KBa₂BiO₅ [Immm, no. 71], -1.5% biaxial strain in the (010) plane
functional: DFT-r2SCAN
cell volume per atom: 18.5 Å³ per atom

IrPd₂NiSi₄ [Pm, no. 6]
functional: DFT-r2SCAN
⟨d⟩ from the Ir site to its 6 NNs: 2.472 Å

InGaSSe, two-dimensional crystal, +0.75% biaxial strain in its plane
functional: HSE06@PBE
calculated direct band gap: 2.947 eV

C6Br4O6Ru2 [C2/m], +3.6% shear strain between [100] and [010]
functional: GAM
remark: doubtful
harmonic average of the effective mass of holes over crystal directions: 5.893 mₑ

Ti₂CN [C2/m, no. 12], -1.5% uniaxial strain along [100]
functional: CHGNet 0.3.0 (machine-learned potential)
cell volume per atom: 9.8 Å³ per atom

W₃Mo₂Ru₃ [Pm, no. 6], at 15 GPa
functional: DFT-PBEsol
cell volume per atom: 14.2 Å³ per atom

Y₂SiMoO₈ [I4̄, no. 82]
functional: DFT-HSE06
electron effective mass m*: 2.49 mₑ

Sc₂Al₂GaN₅ [R3̄m, no. 166]
functional: DFT-PBEsol
C13: 95.39 GPa
C33: 503.3 GPa
C44: 121.2 GPa
Voigt-Reuss-Hill Poisson ratio ν_VRH: 0.243
vL (polycrystal): 9.333 km s⁻¹
shear sound speed (polycrystalline): 5.438 km s⁻¹